{"compound": "PdCaSr", "space_group": "P21/c, No. 14", "method": "DFT (r2SCAN)", "average Sr Bader charge [e]": 1.17, "average Ca Bader charge [e]": 1.03, "average Pd Bader charge [e]": -2.20}
{"compound": "TaSe4At", "space_group": "P-1", "method": "r2SCAN+rVV10", "average Ta Bader charge [e]": 1.80, "average Se Bader charge [e]": -0.41, "average At Bader charge [e]": -0.15}
{"compound": "NiTbGe2", "space_group": "Cmcm, No. 63", "method": "DFT (r2SCAN)", "average Tb Bader charge [e]": 1.60, "average Ni Bader charge [e]": -0.56, "average Ge Bader charge [e]": -0.52}
{"compound": "Mo2InLiO8", "space_group": "C2/c, No. 15", "method": "DFT (r2SCAN)", "average Li Bader charge [e]": 0.92, "average In Bader charge [e]": 2.04, "average Mo Bader charge [e]": 2.83, "average O Bader charge [e]": -1.08}
{"compound": "Sn3Zn6Ba2", "space_group": "P-62m, No. 189", "method": "DFT (r2SCAN)", "average Ba Bader charge [e]": 1.23, "average Zn Bader charge [e]": -0.06, "average Sn Bader charge [e]": -0.70}
{"compound": "CuPt2Pd2", "space_group": "Immm, No. 71", "method": "DFT (r2SCAN)", "average Pd Bader charge [e]": 0.06, "average Pt Bader charge [e]": -0.26, "average Cu Bader charge [e]": 0.41}
{"compound": "Hf4RuZn3", "space_group": "P4/mmm", "method": "DFT (r2SCAN)", "average Hf Bader charge [e]": 1.24, "average Ru Bader charge [e]": -1.75, "average Zn Bader charge [e]": -1.07}
{"compound": "SrFe2OS2", "space_group": "Pmmn", "method": "DFT (r2SCAN)", "average Sr Bader charge [e]": 1.58, "average Fe Bader charge [e]": 1.07, "average O Bader charge [e]": -1.32, "average S Bader charge [e]": -1.20}
{"compound": "RuCr5Ta6", "space_group": "Immm, No. 71", "method": "DFT (r2SCAN)", "average Ta Bader charge [e]": 0.48, "average Cr Bader charge [e]": -0.26, "average Ru Bader charge [e]": -1.60}
{"compound": "InRh6La12", "space_group": "Im-3, No. 204", "method": "DFT (r2SCAN)", "average La Bader charge [e]": 0.98, "average Rh Bader charge [e]": -1.58, "average In Bader charge [e]": -1.80}
{"compound": "V3Hf3N", "space_group": "Fd-3m, No. 227", "method": "DFT (r2SCAN)", "average Hf Bader charge [e]": 1.10, "average V Bader charge [e]": -0.45, "average N Bader charge [e]": -1.97}
{"compound": "AlCo2Mg2", "space_group": "Immm, No. 71", "method": "DFT (r2SCAN)", "average Mg Bader charge [e]": 1.55, "average Co Bader charge [e]": -2.08, "average Al Bader charge [e]": 1.06}